[DFT-r2SCAN] CsGaSb4Si2S12 (space group P-42c, No. 112): D_calc = 3.54 g/cc, decomposition energy (negative if stable) = 19 meV atom⁻¹, atomisation energy per atom = 3.55 eV per atom
[DFT-r2SCAN] Y2ThNi2 (20-3) surface (space group C2/m, No. 12): surface energy γ = 1.01 J m⁻²
[DFT-r2SCAN] Pb2AlNbO6 (100) surface (space group Fm-3m, No. 225): ionisation energy = 5.47 eV
[r2SCAN+rVV10] Cs2S3O10 (space group C2/c, No. 15): net spin moment = 0.00 μB per atom
[r2SCAN+rVV10] FrPaO3 (100) surface (space group Pm-3m, No. 221): surface energy γ = 0.77 J m⁻²
[r2SCAN+U] MnF2 (space group I41/amd): largest site-resolved magnetic moment = 4.25 μB, magnetic polarization J = 0.00 T, energy by which FM order is favored over the best competing order = -13 meV per magnetic atom [observed: MnF2 (rutile, P42/mnm): ordered moment 5 μB (for Mn)]
[DFT-r2SCAN] CaSc7V7O28(SO4) (space group I222, No. 23), (010) surface plane: surface energy γ = 0.82 J m⁻²
[r2SCAN+rVV10] ordered ZnTe0.5S0.5 (space group I-42d, No. 122): K_0 = 65 GPa
[G₀W₀@r2SCAN (with r2SCAN's spin-orbit coupling added)] monoclinic lanthanum tantalate: calculated E_g^dir (G0W0+SOC) = 5.55 eV, calculated difference between the direct and fundamental band gaps (G0W0+SOC) = 0.11 eV
[DFT-r2SCAN] ordered NiGe0.5Si0.5 (space group Pmc21, No. 26): formation energy per atom = -0.35 eV per atom
[r2SCAN+rVV10] Si2O3Te (110) surface (space group P21, No. 4) (remark: may be polar): surface energy γ = 1.21 J m⁻²
[DFT-r2SCAN] Th2N2Te (space group I4/mmm): formation energy per atom = -2.08 eV per atom
[DFT-PBEsol] Ti2Ir3Zn (space group C2/m, No. 12): D_calc = 14.39 g/cc, decomposition energy (negative if stable) = 2 meV atom⁻¹, electronic DOS g(E_F) = 0.31 per eV per atom
[DFT-HSE06] calcium metavanadate (space group C2/m, No. 12): calculated direct gap E_g^dir = 4.44 eV
[SCAN] Sr6Ti2V3O16 (space group I4/mmm, No. 139): formation energy per atom = -3.22 eV per atom
[DFT-r2SCAN] Ba2Rh2Cu4P5 (space group I4/mmm), (001) surface: surface energy γ = 0.76 J m⁻²